Simulation summary

FeBi2 (Pnnm) by BEEF-vdW -> volume 25.1 Å^3/atom
Sc4CuRuAg4 (Cmmm) by HSE06 -> bulk modulus B_0 101 GPa
V5Al (Cmmm), pressurized to 5 GPa by r2SCAN -> electronic density of states near the Fermi level (within about 0.2 eV) 0.882 states/eV per atom
LaNiAl4Ge2 (R-3m), (0001) biaxial strain, ε = -1% by MACE-MPA-0 (machine-learned potential) -> lowest zone-centre optic mode frequency (negative when imaginary) 71.56 cm-1
ScHf2Rh3 (P4/mmm) by HSE06 -> ΔH_f -1.09 eV atom⁻¹
Mg2AlIn3O8 (R-3m) by r2SCAN -> static dielectric constant κ 9.2
ZrNi2P2 (P-3m1) by WC (remark: doubtful: the average over energy may be far from the value at the Fermi level itself, and can even change the other way) -> electronic density of states near the Fermi level (within about 0.2 eV) 0.730 states/eV per atom
MoIr2Si2 (P-3m1) by PBEsol -> bulk modulus B_0 235 GPa